Simulation summary

We ran r2SCAN ΔSCF on r2SCAN+rVV10 geometries on a C atom (in a molecule with no bond to the surface; bonded to 2 H, C and P) of intact adsorbed BuPO3H2 on a-SiO2 (4.1 Si-CH3/nm²) (coverage = 0.69/nm2) (remark: not checked against measurements; one small patch, and a learned potential made the glass) and found that its core-level C 1s binding-energy shift (relative to C bonded to 2 H, C and P in gaseous BuPO3H2) is -1.08 eV, its initial-state part of the C 1s shift (relative to C bonded to 2 H, C and P in gaseous BuPO3H2) is -0.37 eV and its final-state (screening) part of the C 1s shift (relative to C bonded to 2 H, C and P in gaseous BuPO3H2) is -0.71 eV.

When the Ga-Zn pair (Ga_Zn–Zn_Ga) in monoclinic IGZO (space group P2/m, No. 10) (cation-ordered cell, minimum-energy defect configuration for every charge state) is calculated with DD-r2SCAN (remark: the supercell may bias an open shell's anisotropy; not checked against measurements), the P_min (q = +1, EF at VBM), lowest principal value of the elastic dipole tensor Pij (P > 0 for expansion) is 0.7 eV, the intermediate principal value of the elastic dipole tensor (positive = expansive) for charge state +1, Fermi level at the VBM is 2.1 eV and the maximum eigenvalue of the elastic dipole tensor Pij for q = +1 and EF = E_VBM (positive = expansive) is 9.1 eV.